First-principles data

When a surface Si atom (bonded to 3 Si; 1.1 Å below the adsorbate-free surface's top heavy atom) beside intact adsorbed acetic acid on bare Si(111), with adatoms and rest atoms (2×2) (coverage 0.65 per nm²) is calculated with r2SCAN on r2SCAN+rVV10 geometries (remark: the real surface's full reconstruction is left out; at best metastable, as a reacted form is lower; a bond of the surface opens), the Bader effective charge of silicon in the ground state is 0.03 e and the QTAIM charge of Si in the presence of the core hole, including the hole's charge is -1.24 e.

When the (Al_Si–C_Si) defect complex in 3C-SiC (space group F-43m) (minimum-energy configuration at every charge state) is calculated with r²SCAN (remark: not checked against measurements), the defect relaxation volume for q = 0 is -6.1 Å3, the min. slope of formation energy vs. (001) biaxial tensile strain across orientational variants of the defect, charge 0 is 79 meV/%, the largest (most positive or least negative) strain derivative of the formation energy among defect orientations, (001) biaxial tension, q = 0 is 136 meV/%, the strain derivative of the defect formation energy for uniaxial stress along [110] (tensile strain positive), charge state 0, minimum over defect orientations is 35 meV/% and the dE_f/dε for uniaxial stress ∥ [110] (ε > 0 in tension, q = 0, max. over orientations) is 91 meV/%.

We ran optB88-vdW//rev-vdW-DF2 on Al(CH3)3 on the (110) surface of molybdenum precovered with 5.3 iodine atoms per nm² (surface cell area 1.12 nm²) (remark: the same calculation in rev-vdW-DF2 missed its lab check on clean surfaces) and found that its chemisorption or physisorption energy (negative if bound) is -0.61 eV.

When the etch step (*O)SiCl3 + Cl2(g) → *OCl + SiCl4(g) (Cl2 breaking the last Si-O back bond; once the site has reacted with 2 HCl) on (101) face of low cristobalite (SiO2) bearing 4.9 Cl atoms per nm² (1.63 nm² surface cell) is calculated with HSE06-D3(BJ)//r2SCAN+rVV10 (remark: not checked against measurements), the initial-state adsorption energy Ead (negative for binding) is -0.29 eV, the relative energy of the separated products (separated reactants = 0) is 1.48 eV, the reaction energy before product desorption (relative to isolated reactants) is 1.12 eV and the desorption energy of the gas-phase product is 0.36 eV.

When the reaction HCOOH* → HCO* + OH* on Rh(211) precovered with 1.7 hfac per nm² (1.78 nm² cell, hfac: hexafluoroacetylacetonate) is calculated with optB88-vdW//rev-vdW-DF2 (remark: not checked against measurements; the layer has a lower arrangement that the search missed; the search may have missed a lower arrangement of the layer), the ΔE_rxn (species adsorbed separately) is -0.45 eV.

We ran HSE06 on r2SCAN geometries on a Ga atom (neighbours O at 1.88, 1.88 and 1.90 Å; nearest metal Zn at 2.98 Å; 2.13 Å from the defect) with the most spin in its sphere at an O vacancy holding one H (charge 0; as H on metal; the missing O was bonded to 2 Ga and 1 Zn; nearest metals Ga at 2.0 Å, Zn at 2.0 Å, Ga at 2.1 Å, Ga at 3.4 Å and Zn at 3.9 Å) in amorphous oxide with a metal composition of In:Ga:Zn = 1:3:2 (remark: not checked against measurements; a learned potential made the glass; this method's Ga and In couplings were 30 to 70% too small in two measured radicals; the isotropic part lacks core polarization; this form is never the stable one in HSE06) and found that its isotropic hyperfine parameter for ⁶⁹Ga is 3988 MHz, its principal hyperfine parameter Aii(⁶⁹Ga), smallest by absolute value is 3899 MHz, its ⁶⁹Ga hyperfine coupling Ayy (intermediate-magnitude principal value) is 3900 MHz and its largest-magnitude ⁶⁹Ga A-tensor principal component is 4165 MHz.

When the point defect Ga_Ge in rutile GeO2 (charge 0, spin 1/2, about Cs symmetry, nucleus: Ge with 6 O at 1.83 to 2.00 Å, 2.0 Å from the atom with the most spin) is calculated with PBEsol on HSE06 geometries (remark: the sign means little, as η is near 1), the germanium-73 quadrupole coupling constant (QCC) is 13.2 MHz.

When a vacancy of Ga in β-Ga2O3 (space group C2/m) (charge +1, spin 1, on the Ga site with 4 O at a mean 1.84 Å, about C1 symmetry, nucleus: Ga with 6 O at 1.91 to 2.17 Å, 8.55 Å from the atom with the most spin) is calculated with DD-PBE0 on HSE06 geometries (remark: a lower, rearranged state exists; the state is in doubt), the ⁶⁹Ga nuclear quadrupole coupling eQV_zz/h is 25.3 MHz and the N↑ − N↓ in the atom's Voronoi cell is -0.001 electrons.

When an O atom (bonded to 2 Ga and 2 Zn; 3.33 Å from the defect) at interstitial H (charge -1; as a hydroxyl; nearest metals Ga at 2.4 Å, Zn at 2.7 Å, Ga at 2.7 Å, Ga at 3.0 Å and Zn at 3.1 Å) in amorphous Ga-Zn-O with Ga:Zn = 2:1 is calculated with r²SCAN (remark: not checked against measurements; a learned potential made the glass; metals trap two of the electrons; without the cell's charged background, about 0.2 eV higher per unit of positive charge; with the core hole its sign may differ), the initial-state chemical shift of the O 1s binding energy from its mean in the defect-free film is -0.44 eV and the initial-state O 1s core-level binding energy shift relative to the same atom in the defect-free structure is -0.58 eV.

We ran r2SCAN+rVV10 + harmonic transition-state theory on rescaled rev-vdW-DF2 geometries and vibrations on inward diffusion of F at the Al-terminated θ-CuAl2(001) surface (1.4 F atoms/nm², from its most stable site up to 2.15 Å deep to that 2.15 to 5 Å deep) (remark: not checked against measurements) and found that its log₁₀ k (T = 200 °C, k in s⁻¹) is 7.2, its log₁₀ k (T = 300 °C, k in s⁻¹) is 8.2 and its log₁₀ k (T = 400 °C, k in s⁻¹) is 8.9.

When the (Ca_Ga–Fe_Ga) defect complex in GaN (minimum-energy configuration at every charge state) is calculated with HSE (remark: not checked against measurements), the Fermi level above EV at which the stable charge state changes between +1 and 0, for a hydrostatic volume change of -1.5% is 0.065 eV, the Fermi level above EV at which the stable charge state changes between +1 and 0, for a hydrostatic volume change of +1.5% is 0.094 eV, the Fermi level above EV at which the stable charge state changes between +1 and 0, with -2% biaxial strain in the (001) plane is 0.004 eV, the Fermi level above EV at which the stable charge state changes between +1 and 0, with +2% biaxial strain in the (001) plane is 0.055 eV, the thermodynamic transition level (+1/0) relative to the valence band maximum, uniaxial stress along [100] giving -1% strain, energetically preferred orientation is 0.030 eV and the thermodynamic transition level (+1/0) relative to the valence band maximum, uniaxial stress along [100] giving +1% strain, energetically preferred orientation is 0.063 eV.

We ran GGA-PBEsol on a single Ru adatom on one layer of pseudomorphic Zn on Cu(100) (remark: not checked against measurements; the adatom is metastable, as it's lower once it enters or rearranges the surface; the adatom is partly embedded, or the surface buckles under it; probably depends on the cell's size; functionals disagree on its spin; the added element's arrangement is assumed) and found that its exchange diffusion barrier with a surface atom is 0.495 eV.

We ran harmonic transition-state theory on rev-vdW-DF2 on the reaction Hf(NH2)Cp2Cl* → Hf(NH2)Cp2* + Cl* on Hf/N-terminated HfN(100) (remark: this method missed its lab check on barriers) and found that its log₁₀ of the forward rate constant kf (s⁻¹) at 200 °C is 9.9, its log₁₀ of the forward rate constant kf (s⁻¹) at 300 °C is 10.3 and its log₁₀ of the forward rate constant kf (s⁻¹) at 400 °C is 10.7.

When non-polar orthorhombic HfO2 (space group Pbcn) doped with 6.25 cat.% Gd and charge-balanced by oxygen vacancies on 1.56% of oxygen sites (film constrained in plane to the (001) net of the polar phase, biaxially strained by -3%, own lowest-energy orientation, alloy modeled by one Hf30Gd2O63 SQS) is calculated with r²SCAN (remark: not checked against measurements), the total energy relative to the ferroelectric orthorhombic (Pca2_1) film is -16.6 meV per formula unit.

We ran GGA-PBEsol on a single Mg adatom on TiN(111), with a full layer of F in the places of the next N (unreacted with the surface) (remark: the same calculation in r2SCAN+rVV10 missed its lab check; an idealized termination) and found that its energy released on adsorbing a free atom from vacuum (positive if exothermic) is 0.04 eV.

When an ordered monolayer of the amine C12H27N (R-NH2 → RNH2*, R = dodecyl) on clean titanium (0001) surface (5.39 molecules per square nanometre, with 2 in the computational cell) is calculated with r2SCAN+rVV10 on rev-vdW-DF2 geometries (remark: not checked against measurements; r2SCAN+rVV10's magnetism here may be an artefact), the work function Φ of the uncoated substrate is 4.62 eV.

We ran r²SCAN on the point defect Ag_Al in Al7BN8 (space group Cm) (ordered compound, not a random alloy, Wyckoff site 4b, 4 × N at d_avg = 1.90 Å) (remark: the spin is unsure) and found that its N_unpaired (q = +3) is 1, its N_unpaired (q = +2) is 0.0, its N_unpaired (q = -1) is 1, its N_unpaired (q = -2) is 0.0 and its μ_Ag in the PAW sphere at defect charge state q = +3 is 0.18 Bohr magnetons.

When the reaction Al* + CH3CN(g) → Al(CH3CN)* at the added Al atom (originally bonded to 5 F) on AlF3/α-AlF3(01-12) with one AlF3 unit added (1.92 nm² surface cell) is calculated with HSE06-D3(BJ)//r2SCAN+rVV10 (remark: not checked against measurements; a state may be metastable), the ligand-uptake reaction energy is -0.77 eV.

When a Si vacancy near the interface of SiO2 on the polar faces of 4H-SiC (model 3) (depth 3.2 Å in 4H-SiC from interface 1, Si-face (0001) 4H-SiC/SiO2, 4-fold C-coordinated site) is calculated with HSE (remark: one site in one model; the defect moves or rebonds away from this site; a broken-symmetry spin state; this method missed its lab check), the thermodynamic transition level ε(+1/0) relative to the 4H-SiC valence band maximum is 1.79 eV, the +1/0 transition level below the CBM of 4H-SiC is 1.34 eV, the +1/0 CTL referenced to the VBM of amorphous SiO2 is 4.27 eV, the (+1/0) charge transition level below the CBM of amorphous SiO2 is 3.20 eV, the thermodynamic transition level ε(0/-1) relative to the 4H-SiC valence band maximum is 1.85 eV and the 0/-1 transition level below the CBM of 4H-SiC is 1.29 eV.

We ran GGA-PBEsol on randomly placed Al vacancies in RuAl (space group Pm-3m) (6.1 per 100 lattice sites, or 12% of the Al sites, begun with parallel moments) (remark: relaxed without spin) and found that its Fermi-level DOS per atom is 0.87 states/(eV atom).

When a surface O atom (bonded to 2 Hf, and to Si of the adsorbate; level with the adsorbate-free surface's top heavy atom) beside intact adsorbed SiH4 on clean monoclinic HfO2(001) surface (θ = 0.95 nm⁻²) is calculated with r2SCAN ΔSCF on r2SCAN+rVV10 geometries (remark: its lab check passed, but had no case like this; the surface is metastable, as it has a lower form; at best metastable, as a reacted form is lower; a bond of the surface opens), the binding energy Eb of the oxygen 1s level with respect to the vacuum level of the surface without adsorbates (calibrated to one measured line) is 536.83 eV, the O 1s chemical shift referenced to the substrate's own O 1s line is 0.78 eV, the ΔBE_initial(O 1s) vs. substrate peak is 0.34 eV and the final-state contribution to the O 1s core-level shift relative to the substrate peak is 0.44 eV.

We ran ωB97M-V/SMD//B3LYP-D4 on the oxidation of Ge(OH)3–SiH3 (SiGe model cluster) at the Ge–Si bond by CH3COOOH(aq) (reactants plus 3 explicit H2O, etchant conc. 1 M, multistep oxidative route) (remark: this method missed its lab check; the change with temperature is unreliable; ωB97M-V's barriers for Ge and SiGe are far above those from measured etch rates) and found that its Gibbs free energy barrier at 80 °C (largest rise from the reactants or any preceding minimum) is 77.7 kJ/mol and its log10(k_Eyring/s⁻¹) per bond at 80 °C with 1 mol/L etchant is 1.4.

We ran r2SCAN + T-matrix and Boltzmann transport on Cr on Ge's site in zinc-blende GeSi (space group F-43m) (ordered model, charge -1, 3 unpaired electrons, no free-carrier scattering, 1e20 defects/cm³) (remark: this method missed its lab check on dopants that give free carriers; leaves out scattering by the defect's spin or reorientation; rough, as its electronic state depends on the k-points; the real, disordered material conducts heat much less well) and found that its lattice thermal conductivity κL at 300 K in the mass-only approximation for defect scattering is 114 W/(m·K) and its κ_lat at 300 K with the defect modeled as a pure force-constant perturbation is 25.3 W/(m·K).

We ran HSE on Ga on Hf's site next to interstitial H in HfZrO4 (space group Pc) (polar orthorhombic phase, Hf and Zr in alternate (001) planes, charge +1, spin 1/2, about C1 symmetry, nucleus: O with 1 Hf at 2.02 Å, 1 Zr at 2.14 Å and 1 O at 2.27 Å, with the most spin) (remark: a lower, rearranged state exists) and found that its p contribution to the site's PAW-sphere spin magnetisation is 0.492 electrons.

We ran r2SCAN+rVV10 on the band of the Al-C stretch of CH3 bonded to Al (one mode per cell) at the reacting site after the step SiMe3* → SiMe2* + Me* (earlier: SiMe3(NMe2) dissociates at its bond to NMe2) on pristine Al(111) (cell area 1.1 nm²) (remark: such values missed their lab check in r2SCAN+rVV10; the product may have lower forms) and found that its harm. freq. is 600 cm⁻¹ and its harmonic wavenumber after deuteration (H → D) is 559 cm⁻¹.

When gaseous SbH2Br (name: bromodihydridoantimony) is calculated with binary-encounter-Bethe (BEB) theory on Hartree-Fock orbitals with an ωB97M-V threshold (remark: this method missed its lab check), the peak electron-impact total ionization cross section (TICS) is 9.53 Å².

When the Ru(0001)-mediated conversion of Ru(cyclo[C(CHCH3)CHCHCHCHCH])(1,3-CHD)* to Ru(1,3-CHD)* and cyclo[C(CHCH3)CHCHCHCHCH]* (chd: 1,3-cyclohexadiene) is calculated with harmonic transition-state theory on r2SCAN+rVV10//rev-vdW-DF2 (remark: the same calculation in rev-vdW-DF2 missed its lab check on barriers; an adsorbate's ring lies on the surface, and has nearly left its metal; the barrier may be too low, as DFT didn't follow the whole path), the log₁₀ of the forward rate constant kf (s⁻¹) at 200 °C is 8.5, the log₁₀ of the forward rate constant kf (s⁻¹) at 300 °C is 9.2 and the log₁₀ of the forward rate constant kf (s⁻¹) at 400 °C is 9.7.

When the point defect C_O in ZnO (total magnetization (μB): 0 for q = +6, 1 for q = +5, metastable minimum for q = +6) is calculated with HSE (remark: one charge is never the lowest (negative U); an unsure charge correction; one vibration describes it poorly; such barriers missed their lab check, and real ones can be far lower), the classical barrier for hole capture at charge state +5 (configuration-coordinate diagram) is 0.11 eV.

We ran rev-vdW-DF2 on the reaction Sc(acac)3* → Sc(CH3C(O)CHC(CH2)O)(acac)2* + H* on Al/Sc-terminated Al3Sc(111) precovered with 1.5 acac per nm² (2.03 nm² cell, acac: acetylacetonate) (remark: this method missed its lab check on clean surfaces' barriers; the barrier may be too high, as the path starts above the reactants' lowest state; the layer rearranges into a higher form than its reference, and a lower one may exist) and found that its activation barrier relative to the adsorbed reactant is 1.06 eV and its ETS relative to the gas-phase reactant is -1.37 eV.

We ran rev-vdW-DF2 on the band of the C-C stretch of CH bonded to two C and Ru (mixed with the skeletal bend at CH bonded to two C and Ru; C-C stretch of CH2 bonded to two C; the lower in wavenumber of 2 such; one mode per cell) at the reacting site after the step Ru(chd)(CO)3 → Ru(chd)(CO)2* + CO (chd = 1,3-cyclohexadiene) on β-Si3N4(0001) covered with NH2 (6.0 nm⁻²) and NH (6.0 nm⁻²) (cell area 1.5 nm²) (remark: such values missed their lab check in r2SCAN+rVV10; the product may have lower forms) and found that its harm. freq. is 989 cm⁻¹.

We ran HSE on the point defect Li_i in ordered AlSb0.75As0.25 (space group P-43m) (ordered structure, atoms exchanged with the bulk elements) (remark: a lower state may be missing; not checked against measurements) and found that its defect formation energy at mid-gap is -0.59 eV, its lowest-formation-energy charge state at midgap is 1 e and its formation energy at the VBM for charge state +1 is -1.30 eV.

We ran HSE on the point defect Li_Mg in MgAl2O4 spinel (space group Fd-3m) and found that its Li dopant offset from the lattice site at q = +1 is 0.27 Å.